{"compound": "Na₄LiF₅", "space_group": "I4/mmm, tetragonal", "system": "ε_biax = +2% in the (001) plane, all other strains zero", "method": "DFT-PBE", "energy difference ΔE with respect to the unstrained lattice [meV/atom]": 3.207, "⟨σ_∥⟩ (tension positive) [GPa]": 1.983}
{"compound": "WMoSe₂Te₂", "space_group": "P6̄m2, hexagonal", "system": "+2.4% equibiaxial strain in (0001)", "method": "DFT (LDA)", "energy difference ΔE with respect to the unstrained lattice [meV/atom]": 15.04, "⟨σ_∥⟩ (tension positive) [GPa]": 4.497}